Task: estimate the GGA-PBEsol result for Co₂Ga₂Ge (cobalt gallium germanide) (No. 164) (under biaxial strain of +1% in the (0001) plane).
Answer: density of states N(E) averaged over approximately E_F ± 0.2 eV 0.691 states/eV per atom, ΔE vs. the undeformed cell 2.618 meV/atom and average in-plane stress (σ_xx + σ_yy)/2 (tensile > 0) 3.224 GPa

Q: What does WC give for BaIrO₃ (barium iridium oxide) (No. 194)?
A: The density of states N(E) averaged over approximately E_F ± 0.2 eV is 0.476 states/eV per atom.

Task: estimate the SCAN+rVV10 result for MgCu3S2TeSe (Pm).
Answer: density of states N(E) averaged over approximately E_F ± 0.2 eV 0.708 states/eV per atom

Task: estimate the LAK result for La₂PdPtGe₂N₂ (No. 115).
Answer: density of states N(E) averaged over approximately E_F ± 0.2 eV 0.387 states/eV per atom

Q: What does N12 give for the Ag-Au-Pb compound AgAu₂Pb (No. 36) (under biaxial strain of -0.75% in the (100) plane) (remark: doubtful)?
A: The density of states N(E) averaged over approximately E_F ± 0.2 eV is 0.368 states/eV per atom.

Q: What does vdW-DF2 give for MgCdNi4Ga2 (Cmmm) (on the lattice of MgCdPt4Ga2)?
A: The density of states N(E) averaged over approximately E_F ± 0.2 eV is 0.702 states/eV per atom.

Task: estimate the DFT-LDA result for K2HfRuO6 (Fm-3m).
Answer: density of states N(E) averaged over approximately E_F ± 0.2 eV 0.498 states/eV per atom and largest local magnetic moment (spin contribution) 0.000 Bohr magnetons

Task: estimate the r²SCAN result for antiperovskite Sc₃InN (under biaxial strain of -1.2% in the (111) plane).
Answer: density of states N(E) averaged over approximately E_F ± 0.2 eV 0.468 states/eV per atom, ΔE vs. the undeformed cell 4.554 meV/atom and average in-plane stress (σ_xx + σ_yy)/2 (tensile > 0) -3.312 GPa

Task: estimate the PBEsol+SOC result for UBC (No. 63) (under biaxial strain of +0.8% in the (001) plane).
Answer: density of states N(E) averaged over approximately E_F ± 0.2 eV 1.395 states/eV per atom, ΔE vs. the undeformed cell 2.349 meV/atom and average in-plane stress (σ_xx + σ_yy)/2 (tensile > 0) 3.664 GPa

Q: What does r²SCAN give for Mo6AlSi (P4/mmm)?
A: The density of states N(E) averaged over approximately E_F ± 0.2 eV is 0.755 states/eV per atom.

Q: What does GGA-PBEsol give for the Fe-Mn-Ni compound FeMnNi₃ (No. 63) (remark: doubtful)?
A: The density of states N(E) averaged over approximately E_F ± 0.2 eV is 0.831 states/eV per atom.

Task: estimate the MS1 result for In₃Al₂As₅ (indium aluminum arsenide) (No. 166).
Answer: density of states N(E) averaged over approximately E_F ± 0.2 eV 0.502 states/eV per atom

Task: estimate the MS0 result for NiFe₃O₆ (nickel iron oxide) (No. 65).
Answer: density of states N(E) averaged over approximately E_F ± 0.2 eV 0.160 states/eV per atom, degree of spin polarisation around E_F -15.65 % and largest local magnetic moment (spin contribution) 4.025 Bohr magnetons

Q: What does HSE give for the Cd-Bi compound CdBi₂ (No. 164)?
A: The density of states N(E) averaged over approximately E_F ± 0.2 eV is 0.325 states/eV per atom and the average band velocity magnitude at E_F is 9.304 10⁵ m/s.

Q: What does r²SCAN+rVV10 give for the Ti-Mn-Fe compound TiMn₂Fe₅ (No. 139) (under biaxial strain of +3% in the (001) plane) (remark: doubtful)?
A: The density of states N(E) averaged over approximately E_F ± 0.2 eV is 0.765 states/eV per atom, the degree of spin polarisation around E_F is -47.36 % and the largest local magnetic moment (spin contribution) is 3.622 Bohr magnetons.

Q: What does HSE give for the V-Ag compound V₃Ag₂ (No. 139)?
A: The density of states N(E) averaged over approximately E_F ± 0.2 eV is 0.446 states/eV per atom.

Task: estimate the DFT-LDA result for the Mo-Cu-Co compound MoCu₃Co₂ (No. 187) (lattice fixed to that of MoRu₃Co₂).
Answer: density of states N(E) averaged over approximately E_F ± 0.2 eV 1.110 states/eV per atom, degree of spin polarisation around E_F -50.63 %, largest local magnetic moment (spin contribution) 1.619 Bohr magnetons and orbital magnetic moment of the most magnetic element 0.115 Bohr magnetons

Task: estimate the WC result for the Mg-Pd-Cu compound Mg₄Pd₃Cu (No. 166).
Answer: density of states N(E) averaged over approximately E_F ± 0.2 eV 0.359 states/eV per atom

Q: What does HSE give for Mn₂IrRu₂PtAl₂ (No. 115) (lattice fixed to that of Mn₂IrCo₂PtAl₂)?
A: The density of states N(E) averaged over approximately E_F ± 0.2 eV is 0.503 states/eV per atom, the degree of spin polarisation around E_F is 68.69 % and the largest local magnetic moment (spin contribution) is 3.986 Bohr magnetons.

Q: What does r²SCAN give for CdCoO₂ (cadmium cobalt oxide) (No. 123)?
A: The density of states N(E) averaged over approximately E_F ± 0.2 eV is 0.219 states/eV per atom, the average band velocity magnitude at E_F is 1.982 10⁵ m/s, the degree of spin polarisation around E_F is -90.01 %, the G_H is 61.21 GPa, the Young's modulus E in the Hill approximation is 163.2 GPa and the C11 is 281.3 GPa.

Task: estimate the HISS result for the Pd-Au-Ga compound Pd₃Au₂Ga₂ (No. 12).
Answer: density of states N(E) averaged over approximately E_F ± 0.2 eV 0.256 states/eV per atom

Q: What does GGA-PBEsol give for the Ta-Nb-Mn-Ni compound TaNbMn₂Ni₄ (No. 123) (+0.5% [001] uniaxial strain)?
A: The density of states N(E) averaged over approximately E_F ± 0.2 eV is 0.694 states/eV per atom, the degree of spin polarisation around E_F is -29.78 %, the largest local magnetic moment (spin contribution) is 2.091 Bohr magnetons, the ΔE vs. the undeformed cell is 0.169 meV/atom and the applied uniaxial stress (σ > 0 for tension) is 1.246 GPa.

Task: estimate the GGA-PBEsol result for the Mg-Co-Al compound Mg₂CoAl (No. 194).
Answer: density of states N(E) averaged over approximately E_F ± 0.2 eV 0.768 states/eV per atom, G_H 37.36 GPa, Young's modulus E in the Hill approximation 96.54 GPa, C11 138.5 GPa, C12 72.68 GPa and C13 52.64 GPa

Q: What does HSE give for the Au-Zn-Sn compound AuZn₂Sn (No. 123) (lattice fixed to that of AuZn₂Ag)?
A: The density of states N(E) averaged over approximately E_F ± 0.2 eV is 0.268 states/eV per atom.

Task: estimate the TPSS result for rock-salt SiC (Fm-3m).
Answer: density of states N(E) averaged over approximately E_F ± 0.2 eV 0.132 states/eV per atom

Q: What does DFT-LDA give for the Zr-Ti-Ir compound ZrTiIr₆ (No. 225)?
A: The density of states N(E) averaged over approximately E_F ± 0.2 eV is 0.707 states/eV per atom.

Q: What does GGA-PBEsol give for MnPtPdCu (F-43m) (remark: not the ground state)?
A: The density of states N(E) averaged over approximately E_F ± 0.2 eV is 0.372 states/eV per atom, the average band velocity magnitude at E_F is 4.473 10⁵ m/s, the degree of spin polarisation around E_F is 37.64 %, the G_H is 51.99 GPa, the Young's modulus E in the Hill approximation is 142.8 GPa and the C11 is 203.8 GPa.

Task: estimate the SCAN+rVV10 result for the Co-Cu compound Co₂Cu₇ (No. 162) (lattice fixed to that of Co₂Pt₇).
Answer: density of states N(E) averaged over approximately E_F ± 0.2 eV 0.696 states/eV per atom, degree of spin polarisation around E_F -59.66 % and largest local magnetic moment (spin contribution) 2.106 Bohr magnetons

Task: estimate the optB88-vdW+SOC result for FeIr₂Ge (iron iridium germanide) (No. 225).
Answer: density of states N(E) averaged over approximately E_F ± 0.2 eV 1.234 states/eV per atom, largest local magnetic moment (spin contribution) 2.837 Bohr magnetons and maximum absolute local orbital moment 0.047 Bohr magnetons

Task: estimate the PBEsol+SOC result for V₂MoSe₂Te₄ (No. 156).
Answer: density of states N(E) averaged over approximately E_F ± 0.2 eV 0.413 states/eV per atom, largest local magnetic moment (spin contribution) 0.858 Bohr magnetons and maximum absolute local orbital moment 0.019 Bohr magnetons

Q: What does MS2 give for MoC (P63/mmc)?
A: The density of states N(E) averaged over approximately E_F ± 0.2 eV is 0.338 states/eV per atom, the average band velocity magnitude at E_F is 3.556 10⁵ m/s and the relative energy E_rel vs. the WC-type polymorph is 264.6 meV/atom.

Q: What does DFT-LDA give for ZrNiPdSi₂ (zirconium nickel palladium silicide) (No. 119)?
A: The density of states N(E) averaged over approximately E_F ± 0.2 eV is 0.601 states/eV per atom.